DFT results

Compound	Method	Remark	Result	lab value
film of Ti₂GaN (0001) [P6₃/mmc] on CaNb₂O₄ (010) [Pbcm]	r²SCAN+rVV10	this method failed a lab check: work of separation	ideal work of separation 1.16 J m-2	-
Pt₂Si/InAs (001) Schottky junction	r²SCAN with HSE06 band edges	this method failed a lab check: a barrier's change between two contacts on one III–V crystal; this method failed a lab check: a barrier's change between two nitrides or other such compounds on Si or Ge	Φ_Bn -0.20 eV; Φ_Bp 0.45 eV	-
Nb3La on amorphous ZrO2	r²SCAN	a learned potential made the glass	vacuum work function of the electrode cleaved from the insulator 2.798 eV; work of adhesion W_ad for rigid separation 2.935 J m-2	-
Cu (001) deposited on SrHfO₃ (001)	r²SCAN+rVV10	this method failed a lab check: a work of adhesion's change between two substrates	ideal work of separation 1.23 J m-2; W_ad (capped at 2γ_metal) 1.23 J m-2; equilibrium contact angle 113 °	-
C (110) [Fd3̄m]/BP (110) [F4̄3m]	r²SCAN+rVV10 with HSE06 band edges	-	valence band offset of the film with respect to the substrate -0.99 eV; conduction band offset of the film with respect to the substrate 2.36 eV	-
Au on CdS(0001)	r²SCAN with HSE06 band edges	this method failed a lab check: a barrier's change between two contacts on one III–V crystal; this method failed a lab check: a barrier's change between two nitrides or other such compounds on Si or Ge	Φ_Bn 0.85 eV; Φ_Bp 1.31 eV	Au on CdS: Schottky barrier for electrons 0.78 eV (300 K, vacuum cleaved, photoresponse)
film of BaTiO₃ (100) [Amm2] on OsAl₂ (001) [I4/mmm]	r²SCAN+rVV10	-	ideal work of separation 2.32 J m-2; minimum interfacial distance 1.82 Å; interface dipole (ID) 0.66 eV	-
YIr₂/ZnSe (110) Schottky junction	r²SCAN	-	γ_int 0.06 J m-2	-